PBEsol gives Pb substituting for V in V in Im-3m (1 in 54) an average DOS within approximately ±0.4 eV of the Fermi level of 1.469 states/eV per atom. r2SCAN gives As_P (7-fold site) in P₂Sc₃ in Pnma, No. 62 (site fraction 1/16) an energy of substitution of 0.32 eV.